Computed values

Calculations on Ge_In in Cd2In3AlO8 in R-3m (1 in 6) with DFT (r2SCAN) yield a substitution energy of 0.9 eV. Calculations on Sr_La in LaScGa2 in P4/mmm (1 in 8) with SevenNet-0 (machine-learned potential) yield a substitution energy of 0.6 eV. Calculations on Se substituting for P in MgPt5P in P4/mmm (1 in 4) with DFT-PBEsol yield a substitution energy of 2.1 eV. Calculations on O_S in chalcopyrite copper aluminum sulfide in I-42d (1 in 16) with SevenNet-0 (machine-learned potential) yield a substitution energy of -1.6 eV. Calculations on Ni_Pd (site 2 of 3) in RhPd3Te6 in R3 (1 in 12) with hybrid DFT (HSE06) yield a substitution energy of 0.5 eV. Calculations on Cd_Mo in MoN (molybdenum mononitride) in P3m1 (1 in 18) with SevenNet-l3i5 (machine-learned potential) yield a substitution energy of 1.9 eV. With rMS-RPBEl, we obtain for Ge_Te in PtTe in R-3m (1 in 14) (remark: doubtful: it includes the strain energy of another functional's geometry) a substitution energy of 0.4 eV. Calculations on Ge substituting for Ga (next to 4 N) in Ga3Al2N4P in Cm (1 in 9) with DFT (r2SCAN) yield a substitution energy of 2.5 eV. Calculations on Ga_Hf in HfS3 (hafnium trisulfide) in P21/m (1 in 8) with rVV10 yield a substitution energy of 4.6 eV. Calculations on Te_Sb (next to 1 Al and 3 In) in InAlAsSb in R3m (1 in 8) with r2SCAN+rVV10 (remark: doubtful) yield a substitution energy of 0.1 eV. With DFT-PBEsol, we obtain for Ru_Ir in Ir3In7 in Im-3m (1 in 12) (remark: doubtful: it includes the strain energy of another functional's geometry) a substitution energy of 0.6 eV. Calculations on Ca_Mg in MgLaCuZn in F-43m (1 in 8) with r2SCAN+SOC (remark: doubtful) yield a substitution energy of 0.3 eV. Calculations on Zr_Ta in NaBi2TaO6 in R3 (1 in 4) with DFT (r2SCAN) yield a substitution energy of 0.7 eV. Calculations on Al substituting for Fe (site 1 of 2) in Fe3O4 in Amm2 (1 in 18) with hybrid DFT (HSE06) (remark: doubtful: the cells may be in different spin or electronic states, so their differences needn't come from the stated change) yield a substitution energy of -3.5 eV. Calculations on V substituting for Mo (site 2 of 3) in WMo3S2Se6 in Pmm2 (1 in 6) with hybrid DFT (HSE06) (remark: doubtful: it includes the strain energy of another functional's geometry) yield a substitution energy of 0.1 eV. With AM05, we obtain for Zn_Ga in Cu2InGaSe4 in I-42m (1 in 4) a substitution energy of 0.4 eV. With DFT-PBEsol, we obtain for Al substituting for Ge (next to 6 Cu and 3 Rh) in CuRhGe in P-62m (1 in 9) (remark: doubtful: it relaxed to a cell whose proportions differ from the given one's by over 8%) a substitution energy of -0.5 eV. With DFT (r2SCAN), we obtain for P_Se (site 2 of 3) in ordered BaSe1.5S0.5 in P1 (1 in 18) a substitution energy of 1.3 eV. Calculations on Cl_Se (next to 1 Ir and 2 Sn) in IrSnSe4 in C2/m (1 in 24) with rVV10 yield a substitution energy of -1.3 eV. Calculations on Ga_Hg in AgHg2AlSe4 in I-42m (1 in 8) with DFT (LDA) (remark: doubtful: it includes the strain energy of another functional's geometry) yield a substitution energy of -0.2 eV. Calculations on Tl_Al (site 2 of 2) in In4GaAl3P8 in Cm (1 in 6) with hybrid DFT (HSE06) yield a substitution energy of 1.9 eV. Calculations on Sc_Ti (site 2 of 3) in MgTi5Ni6 in C2/m (1 in 10) with BEEF-vdW (remark: doubtful: it includes the strain energy of another functional's geometry) yield a substitution energy of -0.2 eV. With DFT-PBEsol, we obtain for N_P (next to 2 Ga and 2 In) in InGaPAs in Pmm2 (1 in 8) a substitution energy of 1.1 eV. Calculations on O_F in α-cristobalite beryllium fluoride in P41212 (1 in 16) with mBEEF (remark: doubtful: it includes the strain energy of another functional's geometry) yield a substitution energy of 3.6 eV. With hybrid DFT (HSE06), we obtain for Te_As (site 1 of 2) in In6GaP5As2 in Cm (1 in 6) (remark: doubtful: it includes the strain energy of another functional's geometry) a substitution energy of 1.0 eV. With DFT-PBEsol, we obtain for Na_Zr in Sc3Zr in P-6m2 (1 in 9) a substitution energy of 1.4 eV. Calculations on Mn_Cr in YCr2O6 in P-31m (1 in 6) with SCAN+rVV10 (remark: doubtful: it includes the strain energy of another functional's geometry) yield a substitution energy of 0.0 eV. Calculations on Al substituting for Si in BaCuSi2P3 in P21/m (1 in 8) with DFT (r2SCAN) yield a substitution energy of 0.1 eV. With DFT (LDA), we obtain for P_O (site 2 of 4) in monoclinic lanthanum vanadate (1 in 16) (remark: doubtful: it includes the strain energy of another functional's geometry) a substitution energy of 6.8 eV. Calculations on N_O (2-fold site) in IrCu2O5 in C2/c (1 in 30) with SevenNet-0 (machine-learned potential) yield a substitution energy of 3.0 eV. Calculations on Fe substituting for Pd (site 2 of 3) in PtPd5 in P-6m2 (1 in 45) with DFT (r2SCAN) (remark: doubtful) yield a substitution energy of -1.7 eV. With AM05, we obtain for Sb_Si in wurtz-stannite Ag2CdSiS4 (1 in 4) (remark: doubtful: it includes the strain energy of another functional's geometry) a substitution energy of 2.5 eV.